| Compound | Symmetry | Theory | Result |
|---|---|---|---|
| InGaO3 | R32 | SevenNet-0 (machine-learned potential) | highest Γ-point phonon frequency of the simulation cell 600.3 cm^-1 |
| C5Ge18Sn | P31m | GFN1-xTB (tight binding) | highest Γ-point phonon frequency of the simulation cell 577.0 cm^-1 |
| ordered MgS0.75Te0.25 | Pm | r²SCAN+D3(BJ) | highest Γ-point phonon frequency of the simulation cell 381.1 cm^-1 |
| cubic perovskite barium titanate | - | GGA-PBEsol | highest Γ-point phonon frequency of the simulation cell 738.5 cm^-1 |
| ordered Mg0.75Cd0.25S | Pm-3m | GGA-PBE | highest Γ-point phonon frequency of the simulation cell 275.3 cm^-1; mixing energy relative to CdS and MgS in the Fm-3m structure 24.64 meV atom⁻¹ |
| ordered Si0.875Ge0.125 | Cm | GGA-PBE | highest Γ-point phonon frequency of the simulation cell 489.9 cm^-1; mixing energy relative to Ge and Si in the P63/mmc structure 9.599 meV atom⁻¹ |
| sodium lead rhenium oxide (NaPb2ReO6) | Fm-3m | GGA-PBEsol | highest Γ-point phonon frequency of the simulation cell 850.4 cm^-1 |
| HfO9Pb3TiZr | P3m1 | GGA-PBEsol | highest Γ-point phonon frequency of the simulation cell 798.0 cm^-1; mixing energy relative to Pb3Zr2TiO9 and Pb3Hf2TiO9 in the P3m1 structure 0.445 meV atom⁻¹; directionally averaged hole effective mass (harmonic mean) 0.670 mₑ |
| HfZrTi2O8 | C2 | GGA-PBEsol | highest Γ-point phonon frequency of the simulation cell 835.4 cm^-1; mixing energy relative to HfTiO4 and ZrTiO4 in the C2 structure 0.695 meV atom⁻¹ |
| zinc-blende AlAs | F-43m | SCAN | highest Γ-point phonon frequency of the simulation cell 390.6 cm^-1 |
| MgAl2O4 spinel | Fd-3m | rigid-ion Morse (force field) | highest Γ-point phonon frequency of the simulation cell 942.6 cm^-1 |
| NaLaHf2O6 | Imm2 | MACE-MPA-0 (machine-learned potential) | highest Γ-point phonon frequency of the simulation cell 764.0 cm^-1 |
| Al3Pb intermetallic | Pm-3m | LAK | highest Γ-point phonon frequency of the simulation cell 203.7 cm^-1 |
| Pb3SnTeS3 | P4/mmm | MACE-MPA-0 (machine-learned potential) | highest Γ-point phonon frequency of the simulation cell 208.2 cm^-1 |
| Sc4AsP3 | Pm-3m | r²SCAN | highest Γ-point phonon frequency of the simulation cell 302.0 cm^-1; mixing energy relative to ScAs and ScP in the Fm-3m structure 8.344 meV atom⁻¹ |
| AsHf3PS3 | P-6 | PET-OMAD-S (machine-learned potential) | highest Γ-point phonon frequency of the simulation cell 401.8 cm^-1 |